Calculated properties

DFT (r2SCAN) predicts that CoSbS in P213 has an average lattice thermal conductivity κL at 300 K without isotope scattering (Boltzmann transport equation, r2SCAN) of 14.84 W m⁻¹ K⁻¹ and a four-phonon contribution to the total scattering rate of heat-carrying phonons at 300 K (BTE, r2SCAN) of 3 %. DFT (r2SCAN) predicts that PtSiS in No. 198 (temperature: 300) has an average lattice thermal conductivity κL at 300 K without isotope scattering (Boltzmann transport equation, r2SCAN) of 44.22 W m⁻¹ K⁻¹, a coherence fraction κC/(κP + κC) at 300 K from r2SCAN BTE calculations of 0.0 % and a four-phonon contribution to the total scattering rate of heat-carrying phonons at 300 K (BTE, r2SCAN) of 4 %.